Simulation summary

formula & symmetry & case & theory & remark & surface energy σ [J m⁻²] \\
\hline
Ba$_{2}$Sr$_{6}$Ca & C2/m, monoclinic & (100) surface, 6.2 Å thick film & HSE06 & doubtful: it includes the strain energy of another functional's geometry & 0.4 \\
Nb$_{4}$GeC$_{2}$Sb & P-6m2, hexagonal & (11-20) surface, 6.5 Å thick film & PBEsol & - & 2.3 \\
perovskite YRuO$_{3}$ & - & (100) surface, 8.7 Å thick film & PET-OMat-S (machine-learned potential) & - & 1.4 \\
cadmium sulfide & R3m, rhombohedral & (11-20) surface, 8.2 Å thick film & N12-SX & doubtful: it includes the strain energy of another functional's geometry & 0.4 \\